Computed values

The (11$\bar{2}$0) face of ordered In$_{0.25}$Al$_{0.75}$N (space group P3m1, No. 156) (film thickness 4.8 Å) was studied in DFT (PBEsol), where its electron affinity equals 4.16 eV.